Computed values

Calculations on the etch step *Ni + *OH + HF(g) → *Ni-F + H2O(g) (HF turning OH into H2O; once the site has reacted with 1 HF) on adsorbate-free NiO(100) (periodic surface cell, 1.38 nm² in area) with r2SCAN+rVV10 (remark: no Hubbard U) yield a zero-point correction to the adsorption energy before reaction of 0.08 eV and a zero-point contribution to the reaction energy with reactants and products both at infinite separation of 0.05 eV.
With r2SCAN+rVV10, we obtain for the reaction O-Ga(NMe2)2* + H → O-Ga(NMe2)* + HNMe2 (ligand's removal by a hydrogen atom; following O-H* + Ga(NMe2)3 → O-Ga(NMe2)2* + HNMe2; the grafted Ga is bonded to one O and one OH of the surface) on α-cristobalite SiO2(101) with 4.9 Q3 silanols (single Si-OH) per nm² (slab model with a 1.63 nm² lateral cell) a zero-point energy correction to the adsorption energy before reaction of 0.03 eV and a ΔE_ZPE of the overall reaction, from separated reactants to separated products of 0.24 eV.
Calculations on the reaction Ga(C2H5)3(g) → Ga(C2H5)2* + C2H5* (dissociative adsorption) at neighbouring atoms of two dimers in one row (bare Si and bare Si) on Si(001)-(2×1) with all other surface sites capped by H (slab model with a 2.36 nm² lateral cell) with r2SCAN+rVV10 yield a zero-point energy correction to the adsorption energy before reaction of -0.02 eV and a zero-point energy correction to the reaction energy from the separated reactants to the product of 0.03 eV.
Calculations on the reaction Ga-N-H* + AlCl3 → Ga-N-AlCl2* + HCl (next cycle's ligand exchange; following N-H* + GaMe3 → N-GaMe2* + CH4 and then N-GaMe2* + NH3 → N-GaMe(NH2)* + CH4 and then N-GaMe(NH2)* + NH3 → N-Ga(NH2)2* + CH4; the grafted Ga is bonded to one N and one NH2 of the surface) on β-phase Si3N4(0001) at coverages of 6.0 NH2 nm⁻² and 6.0 NH nm⁻² (simulation box cross-sectional area: 1.50 nm2) with r2SCAN+rVV10 yield a zero-point energy correction to the adsorption energy before reaction of 0.04 eV.
Calculations on the reaction O-H* + Ta(NMe2)5 → O-Ta(NMe2)4* + HNMe2 (first ligand exchange) on non-crystalline InGaZnO4 with 6.9 surface OH per nm² (slab model with a 1.16 nm² lateral cell) with r2SCAN+rVV10 (remark: one patch of a glass that a learned potential made) yield a zero-point energy correction to the adsorption energy before reaction of -0.04 eV.
With r2SCAN+rVV10, we obtain for the reaction N-AlMeCl* + NH2 → N-AlCl(NH2)* + Me (ligand's substitution by a radical; following N-H* + AlMe2Cl → N-AlMeCl* + CH4; the grafted Al is bonded to one N and one NH2 of the surface) on (10-10)-oriented AlN functionalized with a single NH2 at every surface Al site and a single H at every surface N site (simulation box cross-sectional area: 0.93 nm2) (remark: no other adsorption site was searched) a zero-point energy correction to the adsorption energy before reaction of 0.03 eV.
With r2SCAN+rVV10, we obtain for the reaction O-Ti(NEtMe)3* + H2O → O-Ti(NEtMe)2(OH)* + HNEtMe (co-reactant's ligand exchange; following O-H* + Ti(NEtMe)4 → O-Ti(NEtMe)3* + HNEtMe; the grafted Ti is bonded to one O of the surface) on hydroxylated anatase TiO2(001), with 4.7 terminal OH per nm² (1.28 nm² cell) (remark: the starting surface has a lower form) a zero-point energy correction to the adsorption energy before reaction of 0.13 eV and a ΔE_ZPE of the overall reaction, from separated reactants to separated products of 0.10 eV.
Calculations on the ligand transfer F* + TiBr4 → Br* + TiFBr3, which hands Br to a top Zr atom (originally bonded to 6 F) on β-ZrF4 (100) facet (periodic surface cell, 1.54 nm² in area) with r2SCAN+rVV10 yield a zero-point correction to the adsorption energy before reaction of 0.04 eV and a zero-point contribution to the reaction energy with reactants and products both at infinite separation of 0.00 eV.
With r2SCAN+rVV10, we obtain for the ligand transfer F* + HCl → Cl* + HF, which hands Cl to a top Al atom (originally bonded to 5 F) on fivefold-coordinated site on the α-AlF3 (01-12) surface (periodic surface cell, 1.92 nm² in area) a zero-point correction to the adsorption energy before reaction of 0.06 eV.
With r2SCAN+rVV10, we obtain for the reaction CCl4(g) → CCl3* + Cl* (dissociative adsorption; CCl3 goes to the Sb atom and Cl to the Al atom) at two bonded surface atoms (bare Al and bare Sb) on clean AlSb(110) surface (slab model with a 1.61 nm² lateral cell) a zero-point energy correction to the adsorption energy before reaction of 0.01 eV and a zero-point energy correction to the reaction energy from the separated reactants to the product of 0.01 eV.